Computed values

Formula, Space group, Theory, a-axis length [Å], Cell length c [Å], measured
tetragonal ThOSe, No. 129, LAK, 4.074, 7.210, "a = 4.038, c = 7.019 Å (PbFCl type, X-ray diffraction)"